HSE06 on r2SCAN geometries run on non-crystalline InGaZnO4 formed by cooling at 270 kelvin per picosecond, O atom (bonded to 1 Ga and 2 Zn; 3.92 Å from the defect) at interstitial H (charge -1; as H on metal; nearest metals Ga at 1.6 Å, Ga at 2.0 Å, In at 2.6 Å, Zn at 3.5 Å and Zn at 3.5 Å) (remark: such values missed their lab check; a learned potential made the glass; usually not the lowest form at this charge) finished: oxygen-17 quadrupolar coupling C_Q = 5.05 MHz